Simulation summary

compound  space group  theory  remark  result
SrEuRu4As4  P4/mmm  r2SCAN  -  maximum atomic magnetic moment μ_max 6.82 Bohr magnetons; magnetization 0.41 T; magnitude of the spin polarization at the Fermi level 16 %; min(E_non-FM) − E_FM 3 meV per magnetic atom
LuFe2Co2  I4/mmm  PBE  -  maximum atomic magnetic moment μ_max 2.45 Bohr magnetons; magnetization 1.14 T; magnitude of the spin polarization at the Fermi level 29 %; min(E_non-FM) − E_FM 46 meV per magnetic atom
K2FeVF6  Fm-3m  r2SCAN  the magnetic order is undecided  maximum atomic magnetic moment μ_max 3.37 Bohr magnetons; magnetization 0.00 T
YMn4B  P6/mmm  r2SCAN  -  maximum atomic magnetic moment μ_max 3.53 Bohr magnetons; magnetization 0.65 T; magnitude of the spin polarization at the Fermi level 53 %; min(E_non-FM) − E_FM -130.5 meV per magnetic atom
NiMnS2  R3m  r2SCAN+rVV10  -  maximum atomic magnetic moment μ_max 3.90 Bohr magnetons; magnetization 0.50 T; magnitude of the spin polarization at the Fermi level 62 %; min(E_non-FM) − E_FM 14.1 meV per magnetic atom
GdTiVN4  Amm2  r2SCAN  -  maximum atomic magnetic moment μ_max 6.86 Bohr magnetons; magnetization 1.08 T; magnitude of the spin polarization at the Fermi level 32 %; min(E_non-FM) − E_FM 1 meV per magnetic atom
Ce2GdTh6  I4mm  r2SCAN  -  maximum atomic magnetic moment μ_max 7.62 Bohr magnetons; magnetization 0.34 T; magnitude of the spin polarization at the Fermi level 7 %
EuGa2  P6_3/mmc  PBE  -  maximum atomic magnetic moment μ_max 6.73 Bohr magnetons; magnetization 1.20 T; magnitude of the spin polarization at the Fermi level 64 %; min(E_non-FM) − E_FM 12 meV per magnetic atom